Calculated properties

compound; system; method; remark; result
CpNiNO/N2O thermal ALD process for Ni on a Ni(111) surface; doses: 10 Pa for 2 s then 100 Pa for 10 s, with 5 s purges; a mean-field microkinetic model on RPBE//rev-vdW-DF2 (worse than guessing on published processes); "this model missed its lab check; the model has no sink for the precursor's carbon, so any that stays limits growth; self-limited growth, with solid C favoured; the precursor alone deposits more if its residues can form a compound"; net Ni GPC at 400 °C 0.47 atoms/nm²
AB-type thermal ALD of NiSi on Ni/Si-terminated NiSi(111) (A = Ni(iPr-dad)2, B = SiH2I2); doses: 10 Pa for 2 s then 100 Pa for 10 s, with 5 s purges, iPr-dad: 1,4-diisopropyl-1,4-diazabutadiene; a mean-field microkinetic model on rev-vdW-DF2 (worse than guessing on published processes); "this model missed its lab check; growth from the precursor alone may be false; the model has no sink for the precursor's carbon, so any that stays limits growth; some by-products' volatility is assumed; no growth of NiSi, with solid C favoured; that may be false, as this functional puts deposition too far uphill"; "net Ni GPC at 300 °C 0.00 atoms/nm²; net Si GPC at 300 °C 0.054 atoms/nm²"